Simulation summary

* tetragonal Pt2TiHfCa (I-4m2, tetragonal): DFT (r2SCAN) R(450 nm) 37 %, R(550 nm) 45 %, R(633 nm) 44 %, R(650 nm) 44 %
* rhombohedral SnInPd4Mg2 (R-3m, rhombohedral): DFT (r2SCAN) hyperbolic bandwidth 0.00 eV, mean ε2 over 800–2500 nm (interband only, no Drude term) 11
* orthorhombic In3Pd5Sr2 (Ibam, orthorhombic): DFT (r2SCAN) cell volume per atom 22 Å^3/atom
* Y3Au2Zn2Si4 (Immm): DFT (r2SCAN) mean ε2 over 800–2500 nm (interband only, no Drude term) 22
* tetragonal AlCa2O3Br (P4/nmm, tetragonal): r2SCAN+rVV10 shifted to the HSE06 gap ordinary index no at 589 nm (E ⊥ c) 1.85, refractive index nc at 589 nm 1.87
* orthorhombic Sn13Ca3 (Amm2, orthorhombic): DFT (r2SCAN) Bader volume averaged over Ca sites 15.1 Å3, Bader volume averaged over Sn sites 30.4 Å3
* rhombohedral AgPt2Ca4 (R-3m, rhombohedral): DFT (r2SCAN) hyperbolic bandwidth 0.00 eV, mean ε2 over 800–2500 nm (interband only, no Drude term) 32
* orthorhombic Au5Cu (Amm2, orthorhombic): DFT (r2SCAN) ratio of absorption cross-section to particle volume for a small sphere suspended in water at wavelengths of 400 to 700 nm 30 μm²/μm³, ratio of absorption cross-section to particle volume for a small sphere suspended in water at wavelengths of 700 to 1350 nm 1.6 μm²/μm³
* triclinic HgLiNa2F6 (P1, triclinic): DFT (r2SCAN) Hg spin moment magnitude (with SOC) 0.33 μ_B, net spin moment with SOC 0.97 μB per formula unit
* Na3La2PrTe6 (C2/m): hybrid DFT (HSE06) (remark: 4f levels left out) theoretical band-gap energy 1.9 eV
* monoclinic VSe2 (P2_1/m, monoclinic): hybrid DFT (HSE06) theoretical band-gap energy 0.0 eV
* cubic Re3Ba4NaO12 (Im-3m, cubic): DFT (r2SCAN) cell volume per atom 14 Å^3/atom